Simulation summary

the H-elimination step cyclo[CCCH₂CH₂CCHCH₂CH]* → cyclo[CCCH₂CHCCHCH₂CH]* + H* on an Ir(111) slab was studied in optB88-vdW//rev-vdW-DF2 (remark: not checked against measurements), where its reaction energy for separately adsorbed reactants and products equals 0.13 eV.
the reaction MoHCp(CO)* → MoCp(CO)* + H* on Mo(110) was studied in RPBE//rev-vdW-DF2 (remark: this method puts whole depositions too far uphill; close to its periodic image, so may depend on the cell's size), where its reaction energy for separately adsorbed reactants and products equals 0.70 eV.
Within rev-vdW-DF2, SiBrCl₂_ads → SiCl₂_ads + Br_ads on silicon-terminated TiSi₂(111) with the C54 structure (remark: not checked against measurements) is found to have a reaction energy for separately adsorbed reactants and products of -0.04 eV.
surface decomposition of SiCl₂OH* to SiClOH* + Cl* on the Si termination of tetragonal-phase WSi₂(112) was studied in rev-vdW-DF2 (remark: not checked against measurements), where its reaction energy for separately adsorbed reactants and products equals -0.27 eV.